amorphous InGaZnO4 (cooled at 270 K/ps), In atom (bonded to 6 O; 3.90 Å from the defect) at interstitial H (charge -1; as H on metal; nearest metals Ga at 1.7 Å, Zn at 1.8 Å, Zn at 2.6 Å, In at 3.0 Å and Ga at 3.1 Å) / HSE06 on r2SCAN geometries (remark: such values missed their lab check, which had only other elements; a learned potential made the glass; usually not the lowest form at this charge) / ¹¹⁵In nuclear quadrupole coupling constant (C_Q) 201 MHz
centrosymmetric orthorhombic HfO2 (Pbcn), clamped to the polar phase's (111) plane at +2% biaxial strain, in its own lowest orientation / HSE06 on r2SCAN+rVV10 geometries (remark: not checked against measurements) / calculated band-gap energy 6.48 eV